Zn2LaGeC (No. 63), ε_biax = +0.8% in the (001) plane by WC -> calculated band gap Eg 0.00 eV
manganese(II) hexafluorotitanate (MnTiF6) (No. 148) by BLYP -> total magnetic moment per atom 0.62 μB per atom
Cs2PbClI3 (Immm) by HSE06 -> calculated band gap Eg 2.59 eV
mercuric telluride (HgTe) (No. 194) by optB86b-vdW (remark: doubtful) -> Fermi-surface average of vF 3.031 10⁵ m/s